Computed values

Within rev-vdW-DF2, YHfZr in #156 is found to have a V/N of 25 A^3/atom.